Calculated properties

When a (11-20)-oriented slab of AlGa2P2Sb (roughly 8 angstroms thick, using the ordered phase's crystallographic axes, outermost antimony atoms replaced by arsenic) is calculated with HSE06@PBE, the conduction band minimum below the vacuum level is 3.94 eV. When a 2D sheet of BiCaS2F in P4/nmm, No. 129 (1-layer) is calculated with r²SCAN+D3(BJ)-ATM, the conduction band minimum below the vacuum level is 4.02 eV.